Simulation summary

r²SCAN predicts that a niobium atom occupying a silicon lattice site in 4H-silicon carbide (P6_3mc) (Wyckoff 2a site, 4-fold coordinated by C, mean neighbour distance 1.88 Å) has a nearest-neighbour distance d_NN of Nb (neighbour: C), charge 0 of 2.04 Å, an off-center displacement of Nb (charge state 0) of 0.15 Å, a nearest-neighbour distance d_NN of Nb (neighbour: C), charge -1 of 2.09 Å and an off-center displacement of Nb (charge state -1) of 0.27 Å.